NbIr3 (P63/mmc) | DFT-LDA (remark: doubtful: it includes the strain energy of another functional's geometry) | formation energy -0.61 eV atom⁻¹
Li2Nb2FeRuPb2 (P-4m2, no. 115), 2/2 SL | SevenNet-0+D3(BJ) (machine-learned potential) | mean atomic volume 15.4 Å3/atom
MoWCr2Ni2 (Imm2, no. 44), 1/1 SL | r2SCAN meta-GGA | mass per unit volume 11.20 g/cm^3 | average nearest-neighbour interatomic distance 2.444 Å | a-axis lattice constant 4.561 Å | b lattice parameter 4.769 Å | cell parameter along the c axis 6.829 Å | average distance from W to its 16 nearest neighbors 2.798 Å
SrNi2GaSi (P4/nmm, no. 129) | r2SCAN meta-GGA | formation energy -0.47 eV atom⁻¹